DFT results

With rev-vdW-DF2, we obtain for Nb substituting for Hf (site 2 of 3) in Hf3S4Te2 in P3m1 (1 in 12) a density of states within about 0.4 eV of the Fermi level of 0.294 states/eV per atom.
Calculations on Cu_Ru (site 3 of 4) in Ru4Co7Ni in P3m1, trigonal (25% Cu substitution) with LDA yield a density of states within about 0.4 eV of the Fermi level of 1.196 states/eV per atom, a spin polarisation near the Fermi level of -20.96 %, a net spin moment of the cell of 10.5 μB and a largest spin moment on one atom of 1.744 μB.
Calculations on chalcopyrite MgSnSb2 with r2SCAN yield a formation energy of -0.22 eV/atom.
With PBEsol, we obtain for a (11-20)-oriented surface of CoPt2Ni4 in R3m, rhombohedral (6.5 Å thick layer) a work function of 4.86 eV.
With r2SCAN, we obtain for Pt_Co in Ru2IrCo in P-6m2, hexagonal (12.5% Pt substitution) a density of states within about 0.4 eV of the Fermi level of 0.964 states/eV per atom and a spin polarisation near the Fermi level of 2.43 %.
Calculations on Y4InSeS2 in I-4m2, tetragonal with HSE06 yield a bulk modulus of 76 GPa.
Calculations on SrCaSCl2 in P2/m, monoclinic with rVV10 yield a formation energy of -2.52 eV/atom.
Calculations on Cu2HgGeSTe3 in Cm, monoclinic with PET-MAD-S 1.6 (machine-learned potential) yield a bulk modulus of 54 GPa.
With r2SCAN, we obtain for ordered Hf0.25Zr0.75RuCo4 in P-43m, cubic a volume of 12.9 Å³/atom.
With MACE-MPA-0 (machine-learned potential), we obtain for neutral V_O (next to 3 Sn and 1 Zn) in Sn2ZnO3 in Pmmn, orthorhombic (24-site supercell, all Δμ = 0 relative to the elemental phases) (remark: doubtful: it includes the strain energy of another functional's geometry) a formation energy of 3.15 eV.
With PBEsol, we obtain for a (0001)-oriented surface of Ba2Sr7 in P-3m1, trigonal (12.3 Å thick layer) a work function of 2.58 eV.
With r2SCAN, we obtain for Mg8PdAu2 in Immm, orthorhombic a volume of 19.1 Å³/atom.
With PBEsol, we obtain for the (11-20) surface of Y2Cu2GeSn in P3m1 (8.7 Å film) (remark: doubtful) a density of states within about 0.2 eV of the Fermi level of 0.384 states/eV per atom.
With PBEsol, we obtain for the (11-20) surface of Hf2CSe in P63/mmc (6.8 Å film) a density of states within about 0.2 eV of the Fermi level of 0.625 states/eV per atom.
With MACE-MPA-0 (machine-learned potential), we obtain for Y2NiIn in P4/mmm, tetragonal (remark: without LO-TO splitting) a highest zone-center phonon of 145 cm-1.
With MACE-MPA-0 (machine-learned potential), we obtain for TiNbRh6In4 in I4/mmm, tetragonal (remark: doubtful: it relaxed to a cell whose proportions differ from the given one's by over 8%) a volume of 16.6 Å³/atom.
Calculations on a (110)-oriented surface of Ca2YAg in P4mm, tetragonal (10.3 Å thick layer) with r²SCAN+SOC yield a work function of 2.92 eV.
With PBEsol, we obtain for La2CoPdC in P4/mmm, tetragonal a density of states within about 0.4 eV of the Fermi level of 0.549 states/eV per atom.
Calculations on S_N (5-fold site) in magnesium nitride (Mg3N2) in P63/mmc, hexagonal (1 of 28 replaced) with LDA (remark: doubtful: it includes the strain energy of another functional's geometry) yield a substitution energy of 1.82 eV.
With r2SCAN, we obtain for Mn_Co in Ti2MoCo in P4/mmm, tetragonal (1 of 8 replaced) a density of states within about 0.4 eV of the Fermi level of 0.825 states/eV per atom, a spin polarisation near the Fermi level of 3.72 %, a net spin moment of the cell of 4.438 μB and a largest spin moment on one atom of 3.364 μB.
With HSE06, we obtain for a (10-10)-oriented surface of CoCuSn6 in R-3, rhombohedral (8.8 Å thick layer) a density of states within about 0.2 eV of the Fermi level of 0.360 states/eV per atom.
With r2SCAN, we obtain for Sb_Ge in SrMgIrGe2 in I-4m2, tetragonal (1 of 10 replaced) a lattice constant a of 4.264 Å, a lattice constant c of 11.32 Å, a mean distance from the doped site to its 5 nearest neighbours of 2.763 Å and a change in volume per atom of 1.944 %.
Calculations on Ir_Pt (next to 3 Pt and 3 Te) in mitrofanovite Pt3Te4 in R-3m, rhombohedral (1 of 12 replaced) with HSE06 yield a density of states within about 0.4 eV of the Fermi level of 0.278 states/eV per atom.
With r2SCAN, we obtain for copper metasilicate (CuSiO3) in Pmma, orthorhombic (remark: not the ground state) a largest spin moment on one atom of 0.695 μB.
With HSE06, we obtain for O_F (site 1 of 3) in CuZnF5 in C2/c, monoclinic (1 of 20 replaced) (remark: not the ground state; doubtful: the result may have an error that comes from the set-up or the analysis) a calculated widest gap near the Fermi level of 2.257 eV.
With PBEsol, we obtain for WPt2Si3 in Pmc21 a formation energy of -0.59 eV/atom.
With SCAN+rVV10, we obtain for Ba_K in K2ZnO2 in Ibam, orthorhombic (1 of 12 replaced) a calculated widest gap near the Fermi level of 2.348 eV and a calculated gap between filled and empty levels of 0.000 eV.
With PET-OMat-S (machine-learned potential), we obtain for Ti4NiGaN2 in P-6m2 an elastic constant C44 of 76.99 GPa, a Poisson's ratio (Hill average) of 0.280, a longitudinal speed of sound in a polycrystal of 6.876 km/s, a transverse speed of sound in a polycrystal of 3.804 km/s and an elastic Debye temperature of 543.3 K.
With HSEsol, we obtain for the (100) surface of CsRbSb2S4 in C2 (19.7 Å film) a calculated band gap of 2.51 eV.
Calculations on neutral V_O (3-fold site) in lutetium titanate (Lu2Ti2O7) in C2/m, monoclinic (33-atom supercell) with SOGGA yield a calculated widest gap near the Fermi level of 2.661 eV and a calculated gap between filled and empty levels of 0.873 eV.
With r2SCAN, we obtain for Cr2CoNi5 in I4/mmm (remark: doubtful) a calculated band gap of 0.00 eV.
With LDA, we obtain for Au substituting for Ag in SrPtAgGa2 in Cmme (1 in 6) a density of states within about 0.4 eV of the Fermi level of 0.515 states/eV per atom.